DFT results

With PET-OMAD-S (machine-learned potential), we obtain for tetragonal AlScTe4Zn [No. 82] an enthalpy of formation of -0.5 eV atom⁻¹.
With GGA-PBEsol, we obtain for Cd2OSe [P4/nmm] (on the lattice of Ca2OSe) a calculated Eg of 0.0 eV.
Calculations on tetragonal As4GeIn2Zn [No. 121] with r²SCAN yield an enthalpy of formation of -0.3 eV atom⁻¹.
Calculations on GdY3Sc4O12 [Pm] with HSE yield a calculated Eg of 6.3 eV.
With r²SCAN, we obtain for monoclinic PdPt6 [No. 12] a mass per unit volume of 19.84 g/cm3, a mean NN distance of 2.768 angstrom, an a of 9.245 angstrom, a b-axis lattice constant of 2.781 angstrom, a c-axis length of 8.356 angstrom and a cell angle beta (conventional cell) of 95.84 degrees.
With GGA-PBEsol, we obtain for hexagonal In3Ir2RhZr3 [No. 189] an elastic modulus C33 of 161.3 GPa, an elastic modulus C44 of 85.97 GPa, a Poisson's ratio νH in the Hill approximation of 0.346, an isotropic aggregate VP of 4.554 km s⁻¹, a transverse acoustic velocity vT in polycrystalline form of 2.209 km s⁻¹ and a θD^el of 280.1 K.
With GGA-PBEsol, we obtain for hexagonal Bi2Ge3O9 [No. 176] ((0001) in-plane biaxial strain of +0.5%) a strain-induced change in total energy of 0.136 meV per atom and an average in-plane stress (tensile positive) of 0.511 GPa.
With optB88-vdW, we obtain for cubic PdTe [No. 225] ((001) in-plane biaxial strain of +1.5%) an electronic density of states near the Fermi level (within about 0.2 eV) of 0.676 states/eV per atom, a mean Fermi speed of 8.909 10⁵ m/s, a strain-induced change in total energy of 6.377 meV per atom and an average in-plane stress (tensile positive) of 2.817 GPa.